Calculated properties

According to PBEsol, Zn substituting for Cu at the (112)[1-10] symmetric tilt grain boundary in θ-CuAl2 (one solute atom per 0.83 nm²) (remark: not checked against measurements) has an energy change on moving the solute from a substitutional site in bulk CuAl₂ to the most stable segregation site of -0.13 eV.